First-principles data

Crystal  Symmetry  Theory  Result
ScRuGa  Cmcm, No. 63  HSEsol  lowest zone-centre optic mode frequency (negative when imaginary) 130.2 cm^-1
MgScIrRh  F-43m, No. 216  DFT-PBEsol  lowest zone-centre optic mode frequency (negative when imaginary) 146.9 cm^-1; electron-phonon interaction constant lambda 0.154; electronic mean free path ℓ at 300 K 22.39 nm